First-principles data

1. low quartz (O2Si), phosphorus atom occupying an oxygen lattice site (PO), charge 0, spin 1/2, about C1 symmetry, nucleus: O with 2 Si at 1.62 Å, 2.99 Å from the atom with the most spin: HSE integrated p spin density inside the atomic PAW sphere 0.014 electrons
2. monoclinic HfO2 (P2_1/c, monoclinic), tantalum in an interstitial position (Ta_i), charge 0, spin 1/2, about C1 symmetry, nucleus: O with 4 Hf at 2.13 to 2.31 Å and 1 Ta at 2.19 Å, 2.19 Å from the atom with the most spin: HSE integrated p spin density inside the atomic PAW sphere 0.002 electrons